Computed values

* MgZr3C in Pm-3m: DFT-PBEsol E_form -0.38 eV/atom
* monoclinic Zr₂HfCr₂S₈ in C2/m: DFT-r2SCAN (remark: doubtful) E_form -1.50 eV/atom
* tetragonal Cr₃C₂ in P4/mbm: DFT-PBEsol (remark: doubtful: the cell's symmetry or starting geometry may have kept it from a lower structure) E_form 0.07 eV/atom; vs measured: Cr3C2 (Pnma): formation enthalpy -85.35 kJ/mol
* orthorhombic IrRuNb₂O₈ in Imm2: MACE-MPA-0 (machine-learned potential) E_form -1.88 eV/atom
* C24H20ClNO2S2 in P-1: rev-vdW-DF2 (remark: doubtful: it includes the strain energy of another functional's geometry) E_form -0.07 eV/atom
* tetragonal Pb₅Sn₃O₈ in I4mm: DFT (LDA) E_form -1.39 eV/atom
* beta-PtTi: LAK (remark: doubtful: it includes the strain energy of another functional's geometry) E_form -0.83 eV/atom
* MgWN2 in P63/mmc: r²SCAN+SOC E_form -1.06 eV/atom